Computed values

vdW-DF2 predicts that Nb at the Zr position in ordered Zr0.5Ti0.5Se2 (space group P2/m) (1 in 4) has a substitution energy of 1.90 eV.

r2SCAN predicts that Na2CdTiO4(100) surface (space group I-4) (7.6 Å film) has an ionization potential of 5.87 eV.

r2SCAN predicts that Zr at the Nb position (next to 2 Al and 12 Nb) in Nb8Al (space group Fmmm) (3.12% Zr) has a density of states within about 0.4 eV of the Fermi level of 1.036 states/eV per atom.

r2SCAN gives Fe substituting for Ga in In3GaAs3Sb (space group R3m) (1 in 4) a substitution energy of 1.68 eV.

When Al2O3 (hR10, R-3c) is measured, the band gap is 8.7 eV (ceramic, >99% purity). evGW0@r2SCAN gives Al2O3 (space group Cm) a calculated widest gap near the Fermi level of 7.647 eV and a calculated gap between filled and empty levels of 7.647 eV.

r2SCAN+rVV10 predicts that a 2D sheet of Ge2SnF8 (space group C2/m) (1 layer) has an energy of formation of -2.39 eV per atom.

PBEsol predicts that CaScCu2Ge2 (space group P-3m1) has a density of states within about 0.4 eV of the Fermi level of 0.365 states/eV per atom, a shear modulus (Hill average) of 52.22 GPa, a Young's modulus (Hill average) of 128.5 GPa, an elastic constant C11 of 195.8 GPa, an elastic constant C12 of 49.31 GPa and an elastic constant C13 of 40.92 GPa.

HISS gives Ta5Rh4Pt (space group P4/mmm) a calculated band gap of 0.00 eV.

r2SCAN predicts that a neutral O interstitial in AuGaTe2 (space group I-42d) (32-atom cell, from the pure elements) has a defect formation energy of -0.97 eV.

PBEsol gives IrCo(11-20) surface (space group P-6m2) (6.6 Å film) a net moment of 1.02 μB per atom.

HSE06 gives Ge at the Sb position in α-MgAgSb (1 in 8) a density of states within about 0.4 eV of the Fermi level of 0.176 states/eV per atom.

PBEsol predicts that a neutral Zr vacancy in ZrNi4Ga (space group F-43m) (24-atom cell, from the pure elements) has a defect formation energy of 3.22 eV.